We ran DFT (r2SCAN) on an O atom (bonded to 2 In and 1 Ga; to 3 In and 1 Ga without the defect; 2.98 Å from the defect) at an O vacancy holding one H (charge -1; as H on metal; the missing O was bonded to 3 In and 1 Ga; nearest metals Ga at 2.0 Å, In at 2.3 Å, In at 2.3 Å, In at 2.4 Å and Ga at 2.8 Å) in In-Ga-Zn oxide (amorphous, 2:3:1 metal atomic ratio) (remark: such values missed their lab check; a learned potential made the glass; it may ionize in a larger cell; metals trap two of the electrons, and in HSE06 such forms are almost never as stable as charge +1; includes a lasting rearrangement of the glass) and found that its C_Q(¹⁷O) is 5.07 MHz and its asymmetry parameter η of the electric field gradient tensor is 0.52.
We ran DFT (r2SCAN) on an O atom (bonded to 1 Ga and 3 Zn; 3.48 Å from the defect) at interstitial H (charge -1; as H on metal; nearest metals Zn at 1.6 Å, Zn at 2.0 Å, Zn at 3.2 Å, Ga at 3.2 Å and Zn at 3.5 Å) in amorphous Ga-Zn oxide (Ga:Zn = 1:1) (remark: such values missed their lab check; a learned potential made the glass; usually not the lowest form at this charge) and found that its C_Q(¹⁷O) is -2.39 MHz and its asymmetry parameter η of the electric field gradient tensor is 0.63.
When an O atom (bonded to 3 Ga; 3.24 Å from the defect) at an O vacancy holding two H (charge 0; as two H on metals; the missing O was bonded to 3 Ga; nearest metals Ga at 1.9 Å, Ga at 2.2 Å, Ga at 2.6 Å, Ga at 2.7 Å and Ga at 2.9 Å) in amorphous Ga2O3 is calculated with DFT (r2SCAN) (remark: such values missed their lab check; a learned potential made the glass), the C_Q(¹⁷O) is 5.76 MHz and the asymmetry parameter η of the electric field gradient tensor is 0.04.
When an O atom (bonded to 3 Ga; 3.95 Å from the defect) at interstitial H (charge -1; as a hydroxyl; nearest metals In at 2.5 Å, Ga at 2.6 Å, Ga at 2.6 Å, In at 3.0 Å and Ga at 3.2 Å) in amorphous indium-gallium oxide (1:5 In:Ga) is calculated with LAK on r2SCAN geometries (remark: such values missed their lab check; a learned potential made the glass; metals trap two of the electrons, and in HSE06 such forms are almost never as stable as charge +1), the C_Q(¹⁷O) is 4.58 MHz.
When an O atom (bonded to 1 In and 2 Ga at 1.86 to 2.15 Å) in In-Ga-Zn oxide (amorphous, 3:2:1 metal atomic ratio) (defect-free, quenched sample 8) is calculated with r2SCAN with semicore states (remark: such values missed their lab check; a learned potential made the glass), the C_Q(¹⁷O) is 6.01 MHz.
We ran r2SCAN with semicore states on an O atom (bonded to 4 In at 2.11 to 2.25 Å) in amorphous indium-zinc oxide (5:1 In:Zn) (defect-free, quenched sample 7) (remark: such values missed their lab check; a learned potential made the glass) and found that its C_Q(¹⁷O) is 2.07 MHz.
When an O atom (neighbours Zn at 2.06 Å (which has 4 O), In at 2.12 Å (5 O), In at 2.16 Å (5 O), In at 2.52 Å (6 O); 1.9 Å from the defect) at an O vacancy (charge +2; the missing O was bonded to 3 In; nearest metals In at 1.9 Å, In at 2.2 Å, In at 2.5 Å, In at 3.0 Å and In at 3.2 Å) in amorphous In-Zn oxide (In:Zn = 2:1) is calculated with HSE06 on r2SCAN geometries (remark: such values missed their lab check; a learned potential made the glass), the C_Q(¹⁷O) is -2.32 MHz and the asymmetry parameter η of the electric field gradient tensor is 0.43.
When an O atom (bonded to 3 In; 3.00 Å from the defect) at an O vacancy holding one H (charge +1; as H on metal; the missing O was bonded to 2 In and 1 Ga; nearest metals In at 2.0 Å, Ga at 2.0 Å, In at 2.1 Å, Ga at 3.2 Å and Zn at 3.6 Å) in In-Ga-Zn oxide (amorphous, 2:1:2 metal atomic ratio) is calculated with DFT (r2SCAN) (remark: such values missed their lab check; a learned potential made the glass; includes a lasting rearrangement of the glass), the C_Q(¹⁷O) is 3.95 MHz and the asymmetry parameter η of the electric field gradient tensor is 0.27.
We ran LAK on r2SCAN geometries on an O atom (bonded to 2 Ga and 1 Zn; 2.10 Å from the defect) at an O vacancy holding two H (charge +2; as one H on metal and a hydroxyl; the missing O was bonded to 2 Ga and 1 Zn; nearest metals Ga at 1.8 Å, Ga at 2.1 Å, Zn at 2.5 Å, Ga at 2.9 Å and Ga at 3.1 Å) in amorphous Ga-Zn oxide (Ga:Zn = 5:1) (remark: such values missed their lab check; a learned potential made the glass) and found that its C_Q(¹⁷O) is -4.48 MHz.
We ran r2SCAN with semicore states on an O atom (bonded to 4 In at 2.07 to 2.32 Å) in amorphous indium-gallium oxide (2:1 In:Ga) (defect-free, quenched sample 4) (remark: such values missed their lab check; a learned potential made the glass) and found that its C_Q(¹⁷O) is -2.53 MHz.
When an O atom (bonded to 1 In, 1 Ga and 1 Zn; to 2 In, 1 Ga and 1 Zn without the defect; 2.98 Å from the defect) at an O vacancy (charge +2; the missing O was bonded to 2 In and 1 Zn; nearest metals Zn at 2.4 Å, Zn at 2.6 Å, In at 2.7 Å, In at 3.0 Å and In at 3.1 Å) in In-Ga-Zn oxide (amorphous, 2:1:3 metal atomic ratio) is calculated with LAK on r2SCAN geometries (remark: such values missed their lab check; a learned potential made the glass), the C_Q(¹⁷O) is 3.52 MHz.
We ran LAK on r2SCAN geometries on an O atom (bonded to 2 Ga and 1 Zn; 3.02 Å from the defect) at an O vacancy (charge +2; the missing O was bonded to 4 Zn; nearest metals Zn at 2.4 Å, Zn at 2.8 Å, Zn at 3.0 Å, Zn at 3.1 Å and Ga at 3.6 Å) in In-Ga-Zn oxide (amorphous, 1:3:6 metal atomic ratio) (remark: such values missed their lab check; a learned potential made the glass; includes a lasting rearrangement of the glass) and found that its C_Q(¹⁷O) is 5.11 MHz.